Simulation summary

With r2SCAN+rVV10, we obtain for RbCmS₂ (No. 194) an E(VB) − E(VB−1) in the spin channel of the valence-band maximum of 0.00 eV. With r2SCAN, we obtain for Cu1 Hg1 O4 Ra2 (No. 123) an E(VB) − E(VB−1) in the spin channel of the valence-band maximum of 1.00 eV. Calculations on KCdNiCl6 (C2) with r2SCAN+U+rVV10 yield an E(VB) − E(VB−1) in the spin channel of the valence-band maximum of 0.00 eV. With r2SCAN+U, we obtain for Li6Cr2O7 (P-1) an E(VB) − E(VB−1) in the spin channel of the valence-band maximum of 0.05 eV. With r2SCAN, we obtain for Bi1 In2 O6 Zn1 (No. 146) an E(VB) − E(VB−1) in the spin channel of the valence-band maximum of 1.47 eV. With r2SCAN, we obtain for Gd3 O8 Re1 (No. 14) an E(VB) − E(VB−1) in the spin channel of the valence-band maximum of 0.00 eV. Calculations on F6 Fr2 Hg1 (No. 225) with r2SCAN yield an E(VB) − E(VB−1) in the spin channel of the valence-band maximum of 0.00 eV. Calculations on Mo4 O11 Y4 (No. 55) with r2SCAN+U yield an E(VB) − E(VB−1) in the spin channel of the valence-band maximum of 0.00 eV. Calculations on Ba2YMoO6 (I4/mmm) with r2SCAN+U yield an E(VB) − E(VB−1) in the spin channel of the valence-band maximum of 0.16 eV. Calculations on Cl6 H1 Rb1 Tc1 (No. 1) with r2SCAN+rVV10 yield an E(VB) − E(VB−1) in the spin channel of the valence-band maximum of 0.13 eV. Calculations on TlMn2Cl5 (Cmcm) with r2SCAN+U+rVV10 yield an E(VB) − E(VB−1) in the spin channel of the valence-band maximum of 0.00 eV. Calculations on Ca4 Co1 O6 (No. 167) with r2SCAN+U yield an E(VB) − E(VB−1) in the spin channel of the valence-band maximum of 0.03 eV. Calculations on CaMn3Cl8 (R-3m) with r2SCAN+U+rVV10 yield an E(VB) − E(VB−1) in the spin channel of the valence-band maximum of 0.00 eV. Calculations on Au1 Co1 Na2 O4 (No. 38) with r2SCAN+U yield an E(VB) − E(VB−1) in the spin channel of the valence-band maximum of 0.03 eV. With r2SCAN+rVV10, we obtain for C₂₆H₂₈Cl₂CuN₄Se₄ (No. 2) an E(VB) − E(VB−1) in the spin channel of the valence-band maximum of 0.00 eV. Calculations on Cr1 Li1 S2 (No. 164) with r2SCAN yield an E(VB) − E(VB−1) in the spin channel of the valence-band maximum of 0.00 eV.